We ran r2SCAN on Ag$_2$Ga$_6$Al intermetallic (R3) and found that its formation energy from the elements is 0.10 eV/atom. When ScRuCuIn intermetallic (Pmmm) is calculated with r2SCAN, the λ$_{dip}$ (reflectance) is 450 nm and the R at the reflectance dip is 45 %. When BaPdIn$_2$Ge (barium palladium indium germanide) (I4mm) is calculated with r2SCAN, the worst-axis resistivity scaling figure of merit ρ$_0$ × λ is 19.9 ×10⁻¹⁶ Ω m². When C$_{15}$H$_{30}$O$_4$ (P1) is calculated with r2SCAN+rVV10, the average C Bader charge is 0.13 e, the average H Bader charge is 0.09 e and the average O Bader charge is -1.19 e. We ran r2SCAN+U on CoInF$_5$ (cobalt indium fluoride) (C2/c) and found that its pressure coefficient of the band gap dE_g/dP is 10.2 meV/GPa, its theoretical derivative of the band gap with respect to ln V is -1.00 eV, its theoretical volume deformation potential of the minimum direct band gap is -0.98 eV, its logarithmic volume derivative of the magnetic moment is 0.02 and its bulk modulus B is 97.7 GPa. When InRhIrO6 (P-31c) is calculated with r2SCAN, the Drude plasma frequency is 0.87 eV, the root mean square (RMS) electron velocity on the Fermi surface is 1.33 ×10⁵ m/s, the ρ$_0$ × λ is 96.3 ×10⁻¹⁶ Ω m², the min. plasma freq. is 0.76 eV, the ħω_p (max) is 0.92 eV and the product of bulk resistivity and mean free path (ρ$_{0λ}$) along the optimal axis is 91.7 ×10⁻¹⁶ Ω m². We ran r2SCAN+rVV10 on K$_3$Fe$_2$Se$_4$ (potassium iron selenide) (Pnma) and found that its m$_h$* (∥ b) is 15 m_e, its hole mass parallel to the c-axis is 17 m_e and its a-axis hole effective mass is 19 m_e. When Ti$_4$Ta$_2$Sn$_3$C$_3$ (titanium tantalum tin carbide) (C2/c) is calculated with r2SCAN, the occupation n_5p per Sn atom is 2.8, the mean energy of the filled tin 5p states measured from the Fermi level is -3.91 eV, the occupation n_2p per C atom is 3.3 and the mean energy of the filled carbon 2p states measured from the Fermi level is -4.31 eV. When Mn$_2$Pd$_4$Au$_3$ intermetallic (C2/m) is calculated with r2SCAN, the formation energy from the elements is -0.35 eV/atom. We ran r2SCAN on Mg$_6$ZnGa$_2$ intermetallic (C2/m) and found that its C$_{abs}$/V of a small sphere in water (400–700 nm) is 5.8 μm²/μm³ and its C$_{abs}$/V of a small sphere in water (700–1350 nm) is 1.7 μm²/μm³. We ran r2SCAN on Sb3PoO9 (Cmcm) and found that its shortest Sb–O distance is 1.91 Å and its shortest Po–O distance is 2.25 Å. When Mg5CuAg2 (Pbam) is calculated with r2SCAN, the formation energy from the elements is -0.11 eV/atom.